Simulation summary

Task: estimate the HISS result for an Ag-on-Hf substitution in ordered Hf₀.₅Zr₀.₅O₂ (Pc) (net spin moment: 1 μB for charge 0, 0 μB for charge -1) (remark: the host also self-traps holes; such barriers missed their lab check, and real ones can be far lower).
Answer: ΔE_b for h⁺ capture (Marcus), initial charge state -1 0.02 eV

Q: What does HISS give for a Sn-on-Si substitution next to a P-on-Si substitution in alpha-quartz silica (P3₂21) (net spin moment: 0 μB for charge +1, 1 μB for charge 0) (remark: one vibration describes it poorly; such barriers missed their lab check, and real ones can be far lower)?
A: The ΔE_b for h⁺ capture (Marcus), initial charge state 0 is 1.53 eV.

Task: estimate the HSE result for a H interstitial defect next to a S-on-O substitution in monoclinic hafnia (O site with Hf coordination number 3 and average bond distance 2.08 Å, supercell moment 1 μB for charge 0, 0 μB for charge -1) (remark: one charge is never the lowest (negative U); the host also self-traps holes; such barriers missed their lab check, and real ones can be far lower).
Answer: ΔE_b for h⁺ capture (Marcus), initial charge state -1 0.16 eV

Q: What does DD-r2SCAN give for a vacancy of P in zinc-blende GaP (F-43m) (net spin 1 μB at charge +2 and 0 μB at charge +1) (remark: one charge is never the lowest (negative U); other motions may carry the capture; from an extrapolated curve; such barriers missed their lab check, and real ones can be far lower)?
A: The Marcus barrier for conduction-band electron capture by the +2 charge state is 1.04 eV.

Task: estimate the HISS result for an Ir-on-Si substitution in zinc-blende Si₀.₅Ge₀.₅ (F-43m) (ordered alloy, total magnetic moment 1 μB for q = 0 and 0 μB for q = -1) (remark: the same atoms are lower as another defect; the spin is unsure; such barriers missed their lab check, and real ones can be far lower).
Answer: Marcus barrier for conduction-band electron capture by the 0 charge state 0.03 eV and ΔE_b for h⁺ capture (Marcus), initial charge state -1 0.79 eV

Q: What does HISS give for N at a substitutional site next to Au at a substitutional site in c-silicon (net spin moment: 1 μB for charge +1, 2 μB for charge 0) (remark: the spin is unsure; such barriers missed their lab check, and real ones can be far lower)?
A: The Marcus barrier for conduction-band electron capture by the +1 charge state is 1.91 eV and the ΔE_b for h⁺ capture (Marcus), initial charge state 0 is 0.03 eV.

Q: What does r²SCAN give for Zn on Al's site next to a vacancy of Al in wurtzite AlN (P63mc) (net spin 3 μB at charge -1 and 2 μB at charge -2) (remark: the spin is unsure; the pair isn't bound at some charges; such barriers missed their lab check, and real ones can be far lower)?
A: The ΔE_b for h⁺ capture (Marcus), initial charge state -2 is 0.81 eV.

Q: What does DD-r2SCAN give for a vanadium-on-B substitution in c-boron nitride (net spin moment: 2 μB for charge 0, 3 μB for charge -1) (remark: such barriers missed their lab check, and real ones can be far lower)?
A: The Marcus barrier for conduction-band electron capture by the 0 charge state is 0.03 eV.

Q: What does HISS give for a F-on-O substitution in rutile titanium dioxide (P4₂/mnm) (net spin moment: 0 μB for charge +1, 1 μB for charge 0) (remark: depends on the cell's size; the host also self-traps holes; from an extrapolated curve; such barriers missed their lab check, and real ones can be far lower)?
A: The ΔE_b for h⁺ capture (Marcus), initial charge state 0 is 0.86 eV.

Q: What does HSE give for a H interstitial defect next to a N-on-O substitution in InGaZnO₄ (IGZO) (P2/m) (cation-ordered structure, O site coordinated by 2 Ga + 2 Zn, average distance 2.03 Å, total magnetic moment 1 μB for q = +1 and 0 μB for q = 0, metastable configuration for q = +1) (remark: one charge is never the lowest (negative U); the pair isn't bound at some charges; from an extrapolated curve; such barriers missed their lab check, and real ones can be far lower)?
A: The Marcus barrier for conduction-band electron capture by the +1 charge state is 1.67 eV and the ΔE_b for h⁺ capture (Marcus), initial charge state 0 is 0.08 eV.

Q: What does r²SCAN give for P on Si's site next to a vacancy of N in beta-Si3N4 (P63/m) (on the N site with 3 Si neighbours at a mean 1.74 Å, net spin 0 μB at charge -2 and 1 μB at charge -3) (remark: it has rearranged away from the named sites; other motions may carry the capture; such barriers missed their lab check, and real ones can be far lower)?
A: The ΔE_b for h⁺ capture (Marcus), initial charge state -3 is 0.79 eV.

Task: estimate the DD-r2SCAN result for a vanadium-on-Zr substitution in monoclinic zirconium dioxide (P2₁/c) (net spin moment: 0 μB for charge +1, 1 μB for charge 0) (remark: such barriers missed their lab check, and real ones can be far lower).
Answer: Marcus barrier for conduction-band electron capture by the +1 charge state 1.66 eV

Task: estimate the r²SCAN result for a missing O atom next to a F-on-O substitution in corundum (aluminum oxide) (spin-polarized, total moment 0 μB at charge state +3 and 1 μB at charge state +2, not the lowest-energy structure but a metastable one at charge state +2) (remark: the pair isn't bound at some charges; such barriers missed their lab check, and real ones can be far lower).
Answer: Marcus barrier for conduction-band electron capture by the +3 charge state 1.03 eV, classical activation energy for hole capture at charge +2, from the CC diagram 0.21 eV and ΔE_b for h⁺ capture (Marcus), initial charge state +2 0.20 eV

Q: What does r²SCAN give for a missing As atom next to a C-on-As substitution in zinc-blende gallium arsenide (spin-polarized, total moment 0 μB at charge state 0 and 1 μB at charge state -1, not the lowest-energy structure but a metastable one at charge state 0) (remark: one charge is never the lowest (negative U); other motions may carry the capture; such barriers missed their lab check, and real ones can be far lower)?
A: The ΔE_b for h⁺ capture (Marcus), initial charge state -1 is 0.13 eV.

Task: estimate the r²SCAN result for Ag on Ga's site in CuAu-I ordered InGaAs2 (P-4m2) (net spin 1 μB at charge -1 and 0 μB at charge -2) (remark: one charge would lose its carrier to a band; such barriers missed their lab check, and real ones can be far lower).
Answer: Marcus barrier for conduction-band electron capture by the -1 charge state 0.10 eV and ΔE_b for h⁺ capture (Marcus), initial charge state -2 0.36 eV

Q: What does HISS give for a Ti-on-Si substitution next to a Be-on-Si substitution in 4H-silicon carbide (on a hexagonal Si lattice site and a quasi-cubic Si lattice site, respectively, total spin moment 2 μB in the 0 charge state and 1 μB in the -1 charge state) (remark: the spin is unsure; such barriers missed their lab check, and real ones can be far lower)?
A: The ΔE_b for h⁺ capture (Marcus), initial charge state -1 is 0.00 eV.

Task: estimate the HSE result for C on La's site in hexagonal La2O3 (P-3m1) (net spin 1 μB at charge -2 and 2 μB at charge -3, in a metastable form at charge -2) (remark: one charge is never the lowest (negative U); the same atoms are lower as another defect; the carrier changes its orbital on the way; one vibration describes it poorly; the host also self-traps holes; such barriers missed their lab check, and real ones can be far lower).
Answer: ΔE_b for h⁺ capture (Marcus), initial charge state -3 0.99 eV

Q: What does DD-r2SCAN give for an Au-on-Mg substitution in B1 magnesium oxide (net spin moment: 1 μB for charge +2, 2 μB for charge +1) (remark: the spin is unsure; a lower electronic state was found; such barriers missed their lab check, and real ones can be far lower)?
A: The ΔE_b for h⁺ capture (Marcus), initial charge state +1 is 0.04 eV.